Compound & Space group & Functional & net spin moment [Bohr magnetons per atom] \\
\hline
InSi & F$\bar{4}$3m & r2SCAN & 0.0 \\